| crystal | case | method | remark | result |
|---|---|---|---|---|
| α-cristobalite SiO2(101) with 4.9 F per nm² | etch step (*O)SiF3 + COF2(g) → *OCOF + SiF4(g) (COF2 breaking the last Si-O back bond; once the site has reacted with 2 HF), 1.63 nm² cell | HSE06-D3(BJ)//r²SCAN+rVV10 | not checked against measurements; a better way to the gas may need less | desorption energy E_des of the volatile product 0.26 eV |
| monoclinic (P21/c) ZrO2 with Ge on 6.25% of the cation sites, with the dopants filling adjacent cation planes in turn, normal to the polar phase's b axis | stress-free, Zr30Ge2O64 cell | DFT (PBEsol) | not checked against measurements | energy referenced to the polar Pca21 structure -45.4 meV per formula unit |
| Ga2O3 (amorphous) | Ga atom (bonded to 5 O at 1.85 to 2.25 Å), pristine, quenched model 4 | r²SCAN with semicore states | such values missed their lab check; a learned potential made the glass | ⁷¹Ga NMR quadrupolar coupling parameter C_Q -18.9 MHz |
| amorphous Si3N4 with surface densities of 4.3 NH2 and 4.3 NH per nm² | reaction N-H* + MoCl5 → N-MoCl4* + HCl at a full inhibitor layer of octylphosphonic acid (bound by OctPO3H2 + NH2* → PC8H18O3* + NH3; 4.3 per nm²), 10 Pa gas pressure, 1.16 nm² cell | transition-state theory on optB88-vdW//r²SCAN+rVV10 | not checked against measurements; from a constrained structure, not a true saddle; its edge-sharing tetrahedra may be unusually reactive; one patch of a glass that a learned potential made; other bonds change too; the final products' energy is unknown; the slab has a lower form; with estimated vibrations | log10 of the net turnover frequency in s⁻¹ at 250 °C, neglecting competing reactions -45.3; log10 of the net turnover frequency in s⁻¹ at 400 °C, neglecting competing reactions -35.7; log10 of the net turnover frequency in s⁻¹ at 550 °C, neglecting competing reactions -29.5 |
| otherwise H-covered Si(001)-2×1 | reaction B(CH3)3(g) → B(CH3)2* + CH3* (dissociative adsorption) at the two atoms of one dimer (bare Si and bare Si), 2.36 nm² cell | rev-vdW-DF2//r²SCAN+rVV10 | not checked against measurements | E_ads before reaction (negative = bound) -0.48 eV; reaction energy ΔE (separated reactants → product) -2.07 eV |
| gaseous MoF4Cl⁻ | triplet, anion of: chlorotetrafluoromolybdenum | ωB97X-D3(BJ) | - | zero-point vibrational energy 0.257 eV; ω_min (harmonic) 121 1/cm; maximum harmonic wavenumber ν̃_max 678 1/cm |
| gas-phase reaction In(tfac)3 → In(tfac)2 + tfac | tfac: trifluoroacetylacetonato | a collision-limit estimate on ωB97M(2)//PBE0-D3(BJ) | not checked against measurements | log10 of an upper bound on the high-pressure rate constant in s⁻¹ at 200 °C -21.1; log10 of an upper bound on the high-pressure rate constant in s⁻¹ at 300 °C -13.7; log10 of an upper bound on the high-pressure rate constant in s⁻¹ at 400 °C -8.5 |
| O_i in a melt-quenched a-InGaZnO4 model, dT/dt = -3 K/ps during the quench | at a site where it rests at charge 0 as a peroxide ion, with O bonded to Ga at 1.98 Å, In at 2.39 Å, In at 2.48 Å, and O bonded to Zn at 2.09 Å, Zn at 2.12 Å, Ga at 2.13 Å | HSE06 (relaxed in HSE06) | a learned potential made the glass; not checked against measurements, and a related check on crystals missed; one site in one model; includes a lasting rearrangement of the glass | (2-/-) charge transition level below the CBM 1.27 eV; (2-/0) charge transition level above the VBM 1.90 eV; (2-/-) charge transition level above the VBM 1.42 eV |
| alpha-Sb2Te3 | Sb-site Y | HSE06 hybrid DFT | this method missed its lab check | sole stable charge state 0.00 e |
| bare W(110) | reaction Ru(EtCp)(NC4H4) → Ru(EtCp)* + NC4H4* (Ru(EtCp)(NC4H4) = (ethylcyclopentadienyl)(pyrrolyl)ruthenium), 1.13 nm² cell, gas at 10 Pa | transition-state theory on r²SCAN+rVV10 | this method missed its lab check on sticking probabilities; a higher saddle may lie on the way; crowded by its periodic images; the adsorbed molecule has a nearly broken bond | log10 of the first-order pre-exponential factor for reaction of the adsorbed species in s⁻¹ at 250 °C 13.2; log10(k/s⁻¹) from the adsorbed state at 250 °C -0.2 |
| a 6-atom Ni cluster on monolayer 1T-HfS2 | lowest form found, unreacted with the surface | rev-vdW-DF2 | the same calculation in r2SCAN+rVV10 missed its lab check; a larger cell may hold a lower, longer shape; rests on an intact structure that is metastable against reacting with the surface; the program warned about an electronic state; the flat form isn't level | per-atom atomisation energy of the adsorbed cluster into gas-phase atoms, leaving the clean slab 4.01 eV |
| Si52N56H16 supercell representing Si-rich amorphous SiN:H with 13 at% H | reaction Si-N + H2 → Si-H + H-N of one molecule with one Si-N bond, at one reaction site screened for a low transition-state energy, with a 1.79 Å bond, first shell of attacked Si: 2 N and 2 Si, of leaving N: 3 Si at 112° and 115° from that bond | r²SCAN+rVV10 | barely checked against measurements; the glass is a bond-switching model; probably about 0.2 eV too low, to judge by coupled cluster on molecules; the attacked bond doesn't fully break | energy of the activated complex relative to the free gas and the bare glass 1.31 eV; E_act with respect to the molecule's most favorable state next to the bond 1.09 eV |